{"formula": "C12H19BO4", "sg": "P-1", "xc": "r²SCAN+rVV10", "O 2p electron count per atom (filled states)": 4.6, "band center ε_2p − E_VBM of occupied O states [eV]": -4.96}